Computed values

Crystal; Symmetry; System; Theory; Remark; Result
bare θ-TaN(0001), ending in Ta; -; recoil ejection of N from the surface, T = 0 K, cell area A = 0.89 nm², E_recoil = 11.13 eV, outward and ⊥ surface, N bound to 6 substrate Ta atoms, height −1.47 Å relative to the topmost atom, single trajectory; r²SCAN molecular dynamics; -; "potential energy gained by the system at time 38.28 fs 6.71 eV; potential energy gained by the system at time 45.78 fs 8.28 eV; potential energy gained by the system at time 57.66 fs 9.31 eV; potential energy gained by the system at time 72.64 fs 9.94 eV; potential energy gained by the system at time 86.63 fs 10.17 eV"
aqueous Si-C bond cleavage of SiF3-CH=CH2 by HF2⁻ (cluster model of an as-deposited or plasma-treated low-k film); -; explicit solvation by 3 further H2O, 1 mol dm⁻³ etchant, by an associative mechanism; ωB97M-V/SMD//B3LYP-D4; "this method missed its lab check; no saddle was found, so a constrained structure stands in for it"; ΔE_elec of TS1 (Si-F formation) vs. separated reactants -21.2 kJ/mol
SiHCl3 on the CO-modified NiSi2(111) slab (silicon termination, initial CO surface density 7.8 per nm²); -; supercell area of 1.15 nm²; rev-vdW-DF2; "the surface itself rearranges; the layer rearranges into a lower form than its reference; the layer is metastable"; "net charge of the adsorbed species by Bader analysis 0.04 e; Δφ on adsorption -0.45 eV; highest harmonic wavenumber of the adsorbate 2237 cm^-1"
reconstructed hydroxylated hexagonal La2O3(0001) with OH groups after adsorption of 5.0 HCl/nm²; -; 1.20 nm² supercell; r²SCAN+rVV10; "a rebuilt layer, which a real surface needn't reach; from a provisional projection"; "initial mean ICOHP of intact La–O backbonds, surface La later bonded to 1 added Cl -3.18 eV; ICOHP_avg,after of retained La–O back bonds for surface La coordinated by 1 added Cl -3.58 eV"
Ta(OH)2I3 + H2O → Ta(OH)3I2 + HI (gas-phase protonolysis); -; -; transition-state theory with Eckart tunneling on ωB97M-V//ωB97X-D3(BJ); "this method missed its lab check on rates; overstated, as the saddle lies below the reactants"; "log₁₀ of the rate coefficient in cm³ molecule⁻¹ s⁻¹ at 100 °C in the high-pressure limit -13.1; log₁₀ of the rate coefficient in cm³ molecule⁻¹ s⁻¹ at 200 °C in the high-pressure limit -13.3; log₁₀ of the rate coefficient in cm³ molecule⁻¹ s⁻¹ at 300 °C in the high-pressure limit -13.4; log₁₀ of the rate coefficient in cm³ molecule⁻¹ s⁻¹ at 400 °C in the high-pressure limit -13.5"
trivalent Si center back-bonded to two Si atoms and one O atom near the Si(001)/Al2O3 interface; -; 0.6 Å into the Si from interface 2, the lower (001) face of Si against Al2O3, total charge 0, reaction: Si-F + H2O → Si-OH + HF; r2SCAN meta-GGA; "one path at one site in one model; an end point may not be fully relaxed; the path dips below its end; only H's modes are counted, with one too many at the saddle; not checked against measurements"; "ZPE correction to the forward barrier (H) -0.040 eV; zero-point energy correction to the forward activation energy, with deuterium -0.028 eV; zero-point energy correction to the reverse barrier for hydrogen 0.010 eV; ZPE correction to the reverse activation energy (D) 0.007 eV; ZPE correction to the reaction energy (H) -0.050 eV; ΔE_ZPE (reaction, D) -0.035 eV"
initially bare ZrN(100) after substitution of 7.2 N/nm² by O; -; removal of one surface atom as Zr(g), 0.84 nm² supercell; rev-vdW-DF2//r²SCAN+rVV10; "not checked against measurements; an upper bound"; ΔE_removal at the most favorable site found, with any ligands drawn from the surface 7.33 eV
Co; P63/mmc, no. 194; uniaxial tension along [0001] superimposed on a constant hydrostatic tensile stress of 2 GPa, other stress components relaxed, stress and strain relative to the hydrostatic state; GGA-PBEsol; past the first instability in PBEsol; "d_min(Co–Co) at peak stress (neighbor pairs of the unstrained lattice) 2.39 angstrom; length of the longest original Co–Co bond at the stress maximum 2.84 angstrom"
zinc-blende CdTe; F-43m; Ge on Cd's site, net spin 1 μB at charge +1 and 0 μB at charge 0; DD-r²SCAN; -; "total mass-weighted distortion ΔQ (+1/0) 3.82 amu^½ Å; maximum ionic displacement between the +1 and 0 charge states 0.13 angstrom"
pristine Ta(110); -; "C atom (in CO; bonded to O, and to 4 Ta of the surface) of reacted W(CO)6 (split into C5O5W (on Ta) and CO (on Ta)), surface coverage 0.81 nm⁻²"; r²SCAN+rVV10; other products may be lower; "length of the C–O bond 1.35 angstrom; distance from C to the nearest surface Ta atom 2.02 angstrom; d_max(C–Ta) to the surface 2.49 angstrom; height h above the top non-H atom of the adsorbate-free slab 1.1 angstrom"
amorphous In-Zn oxide (In:Zn = 1:5); -; "O atom (bonded to 4 Zn; 3.13 Å from the defect) at an O vacancy (charge 0; the missing O was bonded to 1 In and 3 Zn; nearest metals In at 2.1 Å, Zn at 2.2 Å, Zn at 2.5 Å, Zn at 2.7 Å and Zn at 3.1 Å)"; r2SCAN meta-GGA; "not checked against measurements; a learned potential made the glass; it may ionize in a larger cell; with the core hole its sign may differ"; "O 1s binding energy shift in the initial-state approximation, relative to the O mean in the pristine film 0.57 eV; initial-state O 1s core-level binding energy shift relative to the same atom in the defect-free structure 0.22 eV"
GaInO4Zn; P2/m, no. 10; Ga–Zn defect pair (Ga_Zn–Zn_Ga), cation-ordered structure, total magnetic moment 1 μB for q = +1 and 0 μB for q = 0, metastable configuration at q = 0; HISS; -; "total mass-weighted distortion ΔQ (+1/0) 3.12 amu^½ Å; maximum ionic displacement between the +1 and 0 charge states 0.17 angstrom"